First-principles data

Nb<sub>5</sub>Te<sub>4</sub> (space group I4/m, tetragonal), isolated Ta impurity; DFT (r2SCAN) (remark: it replaces Nb); solution energy E<sub>sol</sub> at solute saturation 0.23 eV; change in volume on solute incorporation 0.4 Å³ per solute atom
ZnIn2SnSb4 (space group I-42m), (110) surface, ending in ZnSnSb2 over Sb and, on the other side, ending in Sb over 2 In; r2SCAN+rVV10; mean specific surface energy 0.60 J m-2; half the trace of the mean surface stress tensor (tensile positive) 0.4 N/m
InSr<sub>3</sub>P<sub>3</sub>(100) slab (space group Pnma, orthorhombic), top layer P, then Sr, from the bulk band edges; r2SCAN+rVV10; electron affinity (EA) 2.15 eV
CuGa3As2Te2 (space group P-4m2), self-trapped electron; r2SCAN+rVV10 (remark: no self-trapped carrier was found); trapping energy E<sub>trap</sub> 0.00 eV
HfScN<sub>2</sub>(100) slab (space group P4/mmm, tetragonal), top layer half a plane of HfN, then ScN; DFT (r2SCAN); surface energy σ 2.39 J m-2
Ga<sub>2</sub>MgTeO<sub>6</sub>(11-1) slab (space group C2/c, monoclinic), top layer GaO, then MgO, from the bulk band edges; DFT (r2SCAN); VBM depth below vacuum 6.34 eV
Cd<sub>2</sub>MgS<sub>3</sub> (space group Imm2, orthorhombic), S<sub>i</sub>, Δμ at the growth limit of lowest defect ΔH<sub>f</sub>; r2SCAN with HSE06 band edges; defect formation energy at mid-gap 1.53 eV
AlICl6 (space group P21), interstitial Cl; r2SCAN+rVV10 with HSE06 band edges (remark: From another starting structure this defect rearranged the whole cell, so a lower form exists, its energies are upper limits, and its levels may be wrong); ε(+/0) − E<sub>v</sub> 1.24 eV; E<sub>c</sub> − ε(+/0) 2.18 eV; ε(0/-) − E<sub>v</sub> 1.50 eV; E<sub>c</sub> − ε(0/-) 1.92 eV